Calculated properties

Compound, Space group, Method, Remark, Formation enthalpy [eV/atom]
tetragonal Zn2CuMgSe4, I-42m, BEEF-vdW, -, -0.65
trigonal Ti2Ta2CN3, P3m1, HSE06 hybrid DFT, doubtful: it includes the strain energy of another functional's geometry, -1.12
SnSi5C6, P3m1, r2SCAN meta-GGA, -, -0.07
tetragonal Cu2Pt3Ni3Co4, I4/mmm, GGA-PBEsol, -, -0.06
orthorhombic Pb2HfGeO8, Cmm2, GGA-PBEsol, -, -1.77
tetragonal Mo3Ta2, I4/mmm, N12, -, -0.19
In2TeSeH2, P-6m2, PET-OMat-S (machine-learned potential), -, 0.18
orthorhombic In2PAs, Pmn21, r2SCAN meta-GGA, -, -0.38
monoclinic Pb6Se3S2, C2/m, DFT-LDA, doubtful: it includes the strain energy of another functional's geometry, -0.38
tetragonal SnPt2AlSr, I-4m2, r2SCAN meta-GGA, -, -0.90
cubic SnRuHf, F-43m, HSE06 hybrid DFT, -, -0.39
monoclinic Zr4S5Se3, Pm, r2SCAN+rVV10, -, -1.76
monoclinic InAlS2Se, Cc, r2SCAN+D4, doubtful: it includes the strain energy of another functional's geometry, -0.96
trigonal AgYTe2, P-3m1, RPA@r2SCAN, -, -1.07
tetragonal Ag3PdLa4, P4/mmm, r2SCAN meta-GGA, -, -0.39
cubic AgLuCs2Br6, Fm-3m, HSE06 hybrid DFT, -, -1.79